First-principles data

| compound | space group | case | theory | remark | result |
|---|---|---|---|---|---|
| wurtzite Al0.67Sc0.33N with La on 16.7% of the cation sites | - | (0001) film at -1% biaxial strain, one quasi-random Al24Sc16La8N48 cell, single domain | DFT-PBEsol | not checked against measurements | piezoelectric stress constant e33 2.04 C/m²; piezoelectric stress constant e31 -0.76 C/m²; piezoelectric stress constant e15 -0.61 C/m²; piezoelectric modulus e31,f of a laterally clamped film -2.00 C/m² |
| IrSi | Pnma | 0.2 at.% excess Si | PBEsol + dilute-defect thermodynamics | the same calculation in r2SCAN missed its lab check on diffusion in compounds; the perfect crystal would probably distort at 0 K; a lower path may exist; the crystal distorts easily, so it may depend on the cell; may not be converged with the cell's size | Q_eff (Ir vacancy, ∥ c, 300 °C), formation plus migration 3.26 eV; Q_eff (Si vacancy, ∥ c, 300 °C), formation plus migration 5.20 eV; total effective activation energy Q_c for diffusion parallel to the c axis by the Ir antisite/vacancy defect pair at 300 °C, sum of formation and migration terms 9.80 eV; total effective activation energy Q_c for diffusion parallel to the c axis by the Si antisite/vacancy defect pair at 300 °C, sum of formation and migration terms 3.22 eV; Q_eff for c-axis diffusion via divacancies at 300 °C, E_f + E_m 5.17 eV; c-axis effective activation energy for diffusion mediated by Ir interstitials at 300 °C, E_f + E_m 5.59 eV |
| the reaction Rh(acac)2* + O* → Rh(acac)* + CH3C(O)2CHC(CH3)O* on Rh(211) | - | acac: acetylacetonate | harmonic transition-state theory on RPBE//rev-vdW-DF2 | DFT didn't follow the whole path; further bonds break past the saddle | log10 of the forward rate constant in s⁻¹ at 200 °C, per site at unit coverages -4.1; log10 of the forward rate constant in s⁻¹ at 300 °C, per site at unit coverages -1.1; log10 of the forward rate constant in s⁻¹ at 400 °C, per site at unit coverages 1.0; log10 of the reverse rate constant in s⁻¹ at 300 °C, per site at unit coverages 10.2 |
| gaseous SiF2⁻ | - | doublet, anion of: silicon difluoride | ωB97X-D3(BJ) | - | net Hirshfeld charge on the Si atom -0.37 e; Hirshfeld charge on each F atom -0.31 e; Hirshfeld spin on Si 0.89; Hirshfeld N_α − N_β for each F atom 0.06 |